Computed values

formula, space group, method, result
monoclinic IrLa3Pd, "C2/m, monoclinic", DFT-r2SCAN, interband ε2 at 0.5 eV 57; interband ε2 at 0.75 eV 41; interband ε2 at 1 eV 35; interband ε2 at 1.25 eV 25; interband ε2 at 1.5 eV 19; interband ε2 at 2 eV 13
monoclinic Ba2DyNpO6, "C2/m, monoclinic", r²SCAN shifted to the HSE06 gap, 589 nm refractive index along an indicatrix axis inclined at 62° to a 2.00; refractive index for 589 nm light polarised at an angle of 7° to the b-axis 2.00; refractive index n for 589 nm light polarised at 27° to the c axis 2.02
tetragonal AgNi2Pt9, "P4/mmm, tetragonal", DFT-r2SCAN, formation energy from the elements -0.05 eV per atom
rhombohedral Bi2SSe2, "R-3m, rhombohedral", r²SCAN+rVV10, bulk modulus B0 34 GPa
monoclinic C9H13NO4, "P21, monoclinic", r²SCAN+rVV10 shifted to the HSE06 gap, direct absorption onset at α = 1 μm⁻¹ 5.50 eV; computed absorption onset relative to the band gap 0.03 eV; direct absorption onset at α = 10 μm⁻¹ 5.60 eV; absorption coefficient at 589 nm from direct transitions 0.00 per μm; photovoltaic efficiency limit of a 0.5 μm film from direct optical transitions 0.0 %
trigonal Ba3Nb2O9Yb, "P-3m1, trigonal", DFT-r2SCAN, "unscreened plasma frequency 1.19 eV; root-mean-square Fermi velocity 1.25 ×10⁵ m/s; product of electrical resistivity ρ and carrier mean free path λ 60.4 ×10⁻¹⁶ Ω m²; plasma frequency along the direction where it is lowest 1.16 eV; ωp,max 1.21 eV; ρ × λ (best axis) 58.2 ×10⁻¹⁶ Ω m²"
monoclinic Pd2Zn2Zr, "C2/m, monoclinic", DFT-r2SCAN, average Zr Bader charge 1.63 e; average Pd Bader charge -0.82 e; average Zn Bader charge 0.01 e
Cs4CaCl6, R-3c, r²SCAN+rVV10, Vzz at the Ca nucleus -0.034 ×10²¹ V/m²; EFG asymmetry (Ca) 0.00; size of the Ca NMR quadrupolar coupling CQ 0.034 MHz; highest nuclear quadrupole resonance frequency of calcium 0.007 MHz; Vzz at the Cl nucleus 2.07 ×10²¹ V/m²; EFG asymmetry (Cl) 0.48
LiInSiO4, Pnma, DFT-r2SCAN, me*[100] 0.38 m_0; electron effective mass along b 0.39 m_0; electron effective mass along c 0.52 m_0
cubic Ga12PtTb4, "Im-3m, cubic", DFT-r2SCAN, unscreened Drude plasma energy 3.65 eV; lowest-energy plasmon 14.52 eV; Q_LSP (−ε′/ε″) at 633 nm 0.16; solar absorptance of an opaque sample 35 %; luminous transmittance of a 10 nm thick film 16 %; absorptive part ε2 of the interband dielectric function averaged from 800 to 2500 nm 58
monoclinic I6InY, "C2, monoclinic", r²SCAN+rVV10, electron effective mass m* 1.50 m_0
orthorhombic B4HfTa, "Immm, orthorhombic", DFT-r2SCAN, "unscreened plasma frequency 7.12 eV; root-mean-square Fermi velocity 9.23 ×10⁵ m/s; product of electrical resistivity ρ and carrier mean free path λ 9.43 ×10⁻¹⁶ Ω m²; plasma frequency along the direction where it is lowest 6.68 eV; ωp,max 7.42 eV; ρ × λ (best axis) 8.92 ×10⁻¹⁶ Ω m²"
cubic CoTi2V, "Fm-3m, cubic", DFT-r2SCAN, Ti 3d orbital occupancy per atom 3.0; occupied Ti 3d band center relative to the Fermi level -1.79 eV; V 3d orbital occupancy per atom 4.0; occupied V 3d band center relative to the Fermi level -1.72 eV; Co 3d orbital occupancy per atom 7.8; occupied Co 3d band center relative to the Fermi level -2.20 eV
tetragonal La4Sb5Sc, "I4/mmm, tetragonal", r²SCAN+rVV10, DOS at EF 0.10 per eV per atom
monoclinic AgCuF4, "P21/c, monoclinic", r²SCAN shifted to the HSE06 gap, n(589 nm) nearly ⊥ ab 2.01; 589 nm refractive index along an indicatrix axis inclined at 4° to a 3.34; refractive index for 589 nm light polarised parallel to the b-axis 3.63
Ca3PdSn5, P-62m, DFT-r2SCAN, DOS at EF with SOC 0.37 per eV per atom
Ca2HfNbN4, P2/m, DFT-r2SCAN, width of the hyperbolic frequency range 0.00 eV; absorptive part ε2 of the interband dielectric function averaged from 800 to 2500 nm 1.4
rhombohedral AlAsSZn, "R3m, rhombohedral", r²SCAN + spin-orbit coupling, electronic band gap at the r2SCAN+SOC level 1.73 eV
hexagonal N2Sc3Zn, "P63/mmc, hexagonal", DFT-HSE06, computed VBM–CBM gap 0.00 eV
orthorhombic Au4Ga4Sr3, "Immm, orthorhombic", DFT-r2SCAN, average Bader volume of Sr 19.5 Å3; average Bader volume of Au 30.4 Å3; average Bader volume of Ga 20.1 Å3
trigonal Sn5Te7, "P-3m1, trigonal", r²SCAN+rVV10, Sn 5s orbital occupancy per atom 1.7; occupied Sn 5s band center relative to the Fermi level -6.76 eV; Sn 5p orbital occupancy per atom 2.2; Te 5s orbital occupancy per atom 1.8; occupied Te 5s band center relative to the Fermi level -11.25 eV; Te 5p orbital occupancy per atom 4.2
rhombohedral CeO6TaV2, "R3, rhombohedral", r²SCAN+U shifted to the HSE06 gap, ordinary index no at 589 nm (E ⊥ c) 2.33; c-axis refractive index at 589 nm 2.26
monoclinic AgCeFrTe3, "P21/m, monoclinic", r²SCAN+rVV10, occupied Te 5s band center relative to the valence band maximum -10.53 eV; Te 5p orbital occupancy per atom 4.6; occupied Te 5p band center relative to the valence band maximum -1.90 eV
tetragonal AlMg6Sn, "P4/mmm, tetragonal", DFT-r2SCAN, formation energy from the elements -0.07 eV per atom